Calculated properties

In2SSe2, Pb substituting for In (next to 1 S and 3 Se) in a sheet, 12.5% Pb
functional: GGA-PBE
remark: doubtful
electron work function: 5.8 eV

AuCu3Sn4 (space group C2/m), (010) surface, 10.7 Å thick film
functional: GGA-PBE
electron work function: 4.3 eV

OsSbS (space group P21/c), (001) surface, 5.8 Å film
functional: HSE
electron work function: 4.9 eV

Bi3SbSe3Te3 (space group Cm), (010) surface, 6.3 Å thick film
functional: SCAN
electron work function: 5.0 eV

La2Ni2In (space group P4/mbm), (101) surface, 6.9 Å thick film
functional: r²SCAN
electron work function: 3.0 eV

D023 ZrAl3 (space group I4/mmm), (100) surface, 4.0 Å film
functional: GGA-PBEsol
electron work function: 4.0 eV
lab value: ZrAl3 (phase not stated): work function = 3.31 eV (1400 K, approximate)

Ta2NbN3 (space group Imm2), (010) surface, 9.0 Å film
functional: r²SCAN
electron work function: 4.5 eV

W2MoSi6 (space group Fmmm), (110) surface, 7.8 Å thick film
functional: GGA-PBE
electron work function: 4.7 eV

GeBi2Te4 (space group R3m), two-dimensional crystal, 2L
functional: rev-vdW-DF2
remark: doubtful
electron work function: 5.4 eV

Fe4Co (space group I4/mmm), (001) surface, 7.0 Å film
functional: LDA
electron work function: 4.3 eV

HfCoNiSi2 (space group C2/m), (010) surface, 5.5 Å thick film
functional: GGA-PBEsol
electron work function: 4.7 eV

Au3Cd2 (space group C2/m), (001) surface, 14.2 Å thick film
functional: PW91
electron work function: 4.2 eV

Fe2CoCu (space group Pmmm), (110) surface, 8.3 Å thick film
functional: GGA-PBEsol
electron work function: 4.8 eV

TaW2 (space group Fmmm), (010) surface, 4.6 Å film
functional: GGA-PBE
electron work function: 4.6 eV

Ni2Cu3 (space group C2/m), (001) surface, 5.3 Å thick film
functional: GGA-PBEsol
electron work function: 4.8 eV

AuCu3-type YIn3, (111) surface, 7.9 Å thick film
functional: LDA
electron work function: 4.2 eV

Nb2Mn, (0001) thin film, parent-cubic {111} orientation, thickness of about 11 Å, with replacement of the outermost niobium by tantalum
functional: GGA-PBE
electron work function: 3.6 eV

CrB2, (11-20) thin film, thickness ≈ 7 Å, W substituted for the outermost Cr
functional: r²SCAN
remark: doubtful
electron work function: 5.1 eV

L12 TaCo3, (111) surface, 6.2 Å thick film
functional: r²SCAN
electron work function: 5.0 eV

rocksalt TiN (space group Fm-3m), (001) surface, 16.8 Å thick film
functional: GGA-PBEsol
electron work function: 3.0 eV
lab value: TiN (Fm-3m): work function = 4.6 eV

alpha-ThSi2, (110) surface, 7.2 Å thick film
functional: r²SCAN
electron work function: 3.7 eV

PtTe (space group R-3m), sheet, 4 layers
functional: LDA
electron work function: 4.8 eV

TiTaSi4 (space group F222), (110) surface, 6.2 Å thick film
functional: AM05
electron work function: 4.0 eV

fcc Au, (001) surface, 10.3 Å thick film
functional: r²SCAN
electron work function: 5.0 eV
lab value: work function = 5.47 eV (fcc, single crystal, (001) face)